Simulation summary

GGA-PBEsol gives α-Ga₂O₃(0001) surface (t_film = 6.7 Å) an electron affinity of 4.1 eV. Experimentally, Ga2O3 (C2/m) has an electron affinity of 4 eV (approximate).

PBE+D3(BJ) predicts that a two-dimensional crystal of orthorhombic AgNO₂ (Imm2) (1 ML) has an electron affinity of 5.0 eV.

r²SCAN predicts that rhombohedral MgSiO₃(112̄0) surface (R3c) (t_film = 7.3 Å) has an electron affinity of 2.6 eV.

PBE0@PBE predicts that a two-dimensional crystal of orthorhombic Sb₂Se₃ (Pnma) (1 ML) has an electron affinity of 3.8 eV. In the lab, Sb2Se3 (Pnma) shows an electron affinity of 4.15 eV.

GGA-PBEsol gives trigonal LaLi₃CSe(112̄0) surface (P3m1) (t_film = 6.1 Å) an electron affinity of 2.3 eV.

PBE+D3(BJ) predicts that a two-dimensional crystal of monoclinic Bi₂Sb₂S₃Te₃ (Cm) (1 ML) has an electron affinity of 4.5 eV.

GGA-PBEsol predicts that monoclinic ZnMgO₂(010) surface (C2/m) (t_film = 7.5 Å) has an electron affinity of 4.0 eV.

GGA-PBE gives orthorhombic In₂TeS(100) surface (Pmn2₁) (t_film = 8.4 Å) an electron affinity of 4.4 eV.

GGA-PBEsol predicts that trigonal AlScN₂(112̄0) surface (P3m1) (t_film = 6.7 Å) has an electron affinity of 2.2 eV.

GGA-PBEsol predicts that orthorhombic perovskite GaLaO₃(001) surface (t_film = 8.3 Å) has an electron affinity of 3.4 eV.

r2SCAN+rVV10 predicts that a two-dimensional crystal of rhombohedral GeSb₂Te₄ (R3m) (2-layer stack) (remark: doubtful) has an electron affinity of 5.2 eV.

GGA-PBEsol gives trigonal Pb₃SSeTe(112̄0) surface (P3m1) (t_film = 6.6 Å) an electron affinity of 4.0 eV.

PBE+D3(BJ) gives tetragonal LaTeF(100) surface (P4/nmm) (t_film = 10.6 Å) an electron affinity of 3.0 eV.

HSE06@PBE gives monoclinic CaBa₂B₂O₆(100) surface (C2/m) (t_film = 8.4 Å) an electron affinity of 1.0 eV.

HSE06@PBE predicts that c-BN(110) surface (t_film = 12.8 Å) has an electron affinity of 3.6 eV. In experiments on BN (cubic, F-43m), the electron affinity is -0.3 eV.

HSE gives a two-dimensional crystal of Hf₄SeS₃Te₄ (remark: doubtful) an electron affinity of 4.7 eV.